Simulation summary

Q: What does DFT (LDA) give for the (11-20) surface of La1 Nd1 O3 (No. 156) (3.8 Å thick layer)?
A: The surface energy is 1.09 J/m2.

Task: estimate the DFT (r2SCAN) result for the (11-20) surface of δ1-MoN (7.1 Å thick layer) (remark: doubtful: it includes the strain energy of another functional's geometry).
Answer: surface energy 2.09 J/m2

Task: estimate the PET-OMat-S (machine-learned potential) result for the (110) surface of CoFe (Pm-3m) (15.4 Å film).
Answer: surface energy 2.31 J/m2

Task: estimate the PBE+rVV10L result for the (001) surface of reidite (ZrSiO4) (I41/a) (8.0 Å film) (remark: doubtful: it includes the strain energy of another functional's geometry).
Answer: surface energy 1.14 J/m2

Task: estimate the DFT-PBE result for the (11-20) surface of MoSiC2 (P3m1) (6.2 Å film).
Answer: surface energy 1.86 J/m2

Q: What does DFT (r2SCAN) give for the (010) surface of Sc2Nb2AuAg (Cm) (7.6 Å film)?
A: The surface energy is 1.64 J/m2.

Task: estimate the SevenNet-0 (machine-learned potential) result for the (010) surface of O8 Ti1 V3 (No. 71) (9.7 Å thick layer).
Answer: surface energy 0.53 J/m2

Q: What does AM05 give for the (101) surface of Na4SSe (P4/mmm) (7.7 Å film)?
A: The surface energy is 0.24 J/m2.